formula, symmetry, case, theory, remark, result
reduction [Sn(C₆H₄O₂)(OH)₄]²⁻ + 2 H⁺ + 2 e⁻ = [Sn(C₆H₄O₂)(OH)₂]²⁻ + 2 H₂O in aqueous solution, -, "ligand, in any protonation state: catecholate", r²SCAN-D4/SMD//B3LYP-D4 with 12 explicit outer waters, the method's mean absolute error on like measurements is 0.30 V, standard redox potential (vs. SHE) -0.25 V
a-HfO₂ with OH coverage of 6.7 nm⁻², -, "C atom (bonded to 3 H and N; one of 4 alike) of intact adsorbed SiH2(NMe2)2, adsorbate coverage of 0.84 per nm²", r²SCAN on r²SCAN+rVV10 geometries, "one small patch, and a learned potential made the glass", "ground-state Bader charge of C 0.23 e; Bader charge of C with the core hole (hole charge included) -0.80 e; ΔN_Bader of the adsorbate (core-hole state minus ground state, overestimates charge transfer) 0.11; difference between the highest and lowest initial-state C 1s shifts of like atoms 0.39 eV"
Si vacancy with added 2 H near the interface of nitrided SiO2 on 4H-SiC(11-20), -, 2.2 Å on the 4H-SiC side of interface 1, r2SCAN, one site in one model; a nearby site is lower; a lower state of another sort isn't counted; not checked against measurements, binding energy (positive if bound) relative to 2 free H atoms (Fermi level at the CBM of 4H-SiC) 8.41 eV
4H-silicon carbide, -, "defect pair of vanadium incorporated on the silicon sublattice and fluorine in an interstitial position, 4H polytype, charge +1, spin 1/2, on the quasi-cubic site of Si, about C1 symmetry, nucleus: F with 1 C at 1.44 Å and 1 V at 1.85 Å, part of the defect, 1.85 Å from the atom with the most spin", PBEsol on HSE06 geometries, in a test radical the isotropic part was over 25% off the all-electron value, ¹⁹F isotropic hfc constant 29.5 MHz; anisotropic ¹⁹F hyperfine constant b (A∥ = a + 2b) 11.9 MHz
H2O adsorbed on Al/Rh-terminated RhAl(110) precovered with 3.0 AlCl per nm², -, 1.01 nm² cell, rev-vdW-DF2, the search may have missed a lower arrangement of the layer, sum of net atomic Bader charges over the adsorbate -0.09 e; work-function difference between the surface with and without the adsorbate -0.68 eV; highest-frequency harmonic mode of the adsorbate 3482 cm⁻¹
reactant complex of the gas-phase ligand exchange Ir(EtCp)(CO)2 + AlCl3 → IrCl(CO)2 + Al(EtCp)Cl2, -, in the singlet electronic state, ωB97X-D3(BJ), -, r(Ir–C) of the scissile bond 2.22 angstrom; MBO(Ir–C) for the bond broken during the reaction 1.90; r(Al–Cl) of the scissile bond 2.13 angstrom; MBO(Al–Cl) for the bond broken during the reaction 1.08; r(Ir–Cl) for the bond made in the reaction 3.71 angstrom; Mayer bond index of the Ir-Cl bond that the reaction creates 0.00
bixbyite In2O3, Ia-3, "P on O's site, charge +2, spin 1/2, about C1 symmetry, nucleus: O with 4 In at 2.13 to 2.25 Å, 2.95 Å from the atom with the most spin", PBEsol on HSE06 geometries, this charge is never the stable one, isotropic ¹⁷O HFCC -9.65 MHz; ¹⁷O anisotropic hfi parameter (A∥ − a)/2 -8.44 MHz; ¹⁷O quadrupole coupling constant 1.83 MHz; net unpaired spin inside the atomic Voronoi polyhedron 0.054 electrons
ruthenium monosilicide, Pm3̄m, "vacancy-assisted tin migration, on the Si sublattice, in a pair with one Si vacancy", PBEsol on r²SCAN geometries, not checked against measurements; activation energies built on it missed their lab check, "E_m (3D) 2.58 eV; highest saddle-point energy for solute jumps, relative to the most stable solute–vacancy pair 2.58 eV"
amorphous SiO₂ with Si-CH₃ at a density of 4.1 nm⁻², -, "one impact of a neutral 50 eV Ar atom, 0° incidence, line of flight 0.98 Å from a H atom sitting 1.2 Å above the top and 1.54 Å from another H atom sitting 1.4 Å above the top, T_slab = 0 K, depths below the topmost host atom (negative above)", r²SCAN molecular dynamics, "the total energy wasn't well conserved; one trajectory, not a mean; a learned potential made the glass", slab KE at t = 0.8 fs 0.00 eV; slab KE at t = 5 fs 0.00 eV; slab KE at t = 9.2 fs 0.09 eV; slab KE at t = 13.6 fs 1.17 eV; slab KE at t = 18 fs 3.31 eV; slab KE at t = 22.8 fs 5.40 eV
bare Ir(111) surface, -, "C atom (in C5H7O2; bonded to O and 2 C; one of 2 alike) of the adsorbed product of the step Cu(acac)2 → Cu(acac)* + acac*, adsorbate coverage of 0.98 per nm²", RPBE ΔSCF on r²SCAN+rVV10 geometries, "its lab check passed, but had no case like this; the product may have lower forms", C 1s core-level binding energy relative to E_F (calibrated against one experimental peak) 285.45 eV
carbon, Fd3̄m, "point defect W_{C}, charge state +2, W relaxed off-center", HSE06, "from a small supercell, whose images affect the defect strongly", d(W–C) for the 3 closest C neighboring W or its starting site 1.81 angstrom; spring constant for stretching between tungsten and each of the 3 closest carbon atoms adjacent to it or to its initial position 42.8 eV/Å²; d(W–C) for the 4th closest C atom among the neighbours of W and of its initial site 2.08 angstrom; W–C stretching force constant for the 4th nearest C among the neighbors of W and of its initial site 12.9 eV/Å²
clean θ-TaN(0001) slab terminated in Ta, -, "ordered monolayer of the thiol C18H38S (R-SH → RS* + ½ H2, R = octadecyl), coverage 3.84 molecules nm⁻², 2 per surface cell", rev-vdW-DF2, -, tail gauche bond count 0 per cell; average number of molecule–surface bonds 3 per molecule; mean bonding distance between sulfur in the molecule and tantalum in the surface 2.54 angstrom
"HfO₂ with the monoclinic P21/c structure, C incorporated on 1.56% of anion sites, O-site vacancies (1.56%) providing charge compensation", -, "Hf₃₂CO₆₂ supercell, zero stress", r²SCAN+rVV10, -, mean q_B(Hf) 2.70 e; mean q_B(O) -1.36 e; mean q_B(C) -2.00 e
zircon-type hafnium silicate, -, "Ti_{Hf}-V_{Si} pair, charge -3, spin 1/2, about Cs symmetry, nucleus: Hf with 8 O at 2.05 to 2.27 Å, 2.05 Å from the atom with the most spin", PBEsol on HSE06 geometries, the isotropic part lacks core polarization, isotropic hyperfine coupling constant of ¹⁷⁷Hf -7.11 MHz; ¹⁷⁷Hf dipolar HFC A_dip (A∥ = A_iso + 2A_dip) 2.72 MHz
H₂ on nickel-terminated δ-Ni₂Si(100) (axes b < a < c) with a pre-existing hydrogen coverage of 11.5 atoms per nm², -, lateral cell area: 1.05 nm², rev-vdW-DF2, -, sum of net atomic Bader charges over the adsorbate 0.00 e; work-function difference between the surface with and without the adsorbate -0.32 eV; highest-frequency harmonic mode of the adsorbate 3053 cm⁻¹
diamond cubic silicon, Fd3̄m, "Se_{Si}-Niᵢ pair, charge +1, spin 1/2, about Cs symmetry, nucleus: Ni with 5 Si at 2.31 to 2.41 Å and 1 Se at 2.43 Å, part of the defect, 4.6 Å from the atom with the most spin", PBEsol on HSE06 geometries, transition-metal guests' couplings missed their lab check; probably depends on the cell's size, isotropic ⁶¹Ni hyperfine interaction -151 MHz; b(⁶¹Ni) (A∥ = a_iso + 2b) 3.22 MHz
non-crystalline In–Ga–Zn oxide with [In]:[Ga]:[Zn] = 3:1:2, -, "O atom (bonded to 2 In and 1 Ga; 3.59 Å from the defect) at an O vacancy (charge +2; the missing O was bonded to 2 In, 1 Ga and 1 Zn; nearest metals In at 1.9 Å, Ga at 2.0 Å, In at 2.6 Å, In at 2.9 Å and Zn at 3.2 Å)", HSE06 on r²SCAN geometries, "such values missed their lab check; a learned potential made the glass; includes a lasting rearrangement of the glass; the sign means little, as η is near 1", ¹⁷O NMR quadrupolar coupling parameter C_Q -5.08 MHz
O diffusion along the coincidence interface of Ir(111) with N-terminated wurtzite AlN(000-1), -, "matched at 4:3 surface cells, rotated by 30°, AlN strained by 1% and 1%", RPBE, "the same calculation in r2SCAN missed its lab check; an idealized interface; metastable, as the host can rebuild around the defect", energy difference between interstitial O and the most stable state of O there 0.00 eV
2H-WSe₂ (P63/mmc) substitutionally doped with chlorine to 5.0×10²⁰ cm⁻³ (1.56% of the selenium sites), -, "ordered uncharged dopants in a bulk layered crystal, r2SCAN+rVV10-optimized lattice of the undoped material, spin-orbit effects ignored", r²SCAN on r²SCAN+rVV10 geometries, not checked against measurements, "relative band velocity at E_F (doped/undoped, with the dopant-array band-folding correction) 0.94; spectral weight of the band crossing E_F after unfolding 75 %; Cl contribution to the band at the Fermi level 2.6 %; site-projected band weight at the Fermi surface (replaced atom, before doping) 0.4 %"
GaSb (F-43m) with Si on 6.25% of the Ga sites (1.1×10²¹ cm⁻³), -, "periodic array of neutral dopants, at the undoped r2SCAN+rVV10 lattice, no spin-orbit coupling", r2SCAN, the same calculation in HSE06 missed its lab check, calculated doping-induced band gap change between the host-like band edges -0.084 eV
zinc-blende boron phosphide, -, "point defect Clᵢ, N_defect = 1e20 cm^-3, charge state +1, free-carrier scattering omitted", HSE06 (partly with r²SCAN force constants) + T-matrix and Boltzmann transport, "the same calculation in r2SCAN missed its lab check on dopants that give free carriers; from a small supercell, whose images affect the defect strongly", lattice thermal conductivity κ_L at 200 K 326 W m⁻¹ K⁻¹; lattice thermal conductivity κ_L at 400 K 160 W m⁻¹ K⁻¹; lattice thermal conductivity κ_L at 600 K 115 W m⁻¹ K⁻¹
non-crystalline In–Ga–Zn oxide with [In]:[Ga]:[Zn] = 3:1:1, -, "H atom (neighbours In at 2.02 Å (which has 5 O), In at 2.11 Å (4 O); nearest O at 2.67 and 2.74 Å) at an O vacancy holding one H (charge -1; as H on metal; the missing O was bonded to 4 In; nearest metals In at 2.2 Å, In at 2.3 Å, In at 2.5 Å, In at 2.6 Å and Ga at 3.5 Å)", r2SCAN, "such values missed their lab check, which had only other elements; a learned potential made the glass; it may ionize in a larger cell; metals trap two of the electrons, and in HSE06 such forms are almost never as stable as charge +1", NQCC C_Q for ²H -0.021 MHz; electric field gradient asymmetry parameter 0.82
amorphous oxide of In and Zn in the atomic ratio 2:1, -, "In atom (bonded to 5 O; to 6 O without the defect; 3.78 Å from the defect) at an O vacancy holding one H (charge +1; as H on metal; the missing O was bonded to 3 In and 1 Zn; nearest metals In at 2.1 Å, Zn at 2.4 Å, In at 2.6 Å, In at 2.7 Å and In at 3.0 Å)", r2SCAN, "such values missed their lab check, which had only other elements; a learned potential made the glass; includes a lasting rearrangement of the glass", ¹¹⁵In nuclear quadrupole coupling constant (C_Q) 266 MHz; electric field gradient asymmetry parameter 0.41
Pca2₁ ZrO₂ with an uncompensated oxygen-vacancy concentration of 1.56% of the O sublattice, -, "(001) film, +2% biaxial strain, Zr₃₂O₆₃ supercell, uniform switching with O crossing the cation planes via Pbcm", LDA, not checked against measurements, "polarization reversal barrier 108.1 meV per formula unit; energy of the switched state referenced to the as-built state, dopants staying on the same sites 0.1 meV per formula unit; spontaneous polarization P_s (half the switched charge along c) 65.8 μC/cm²"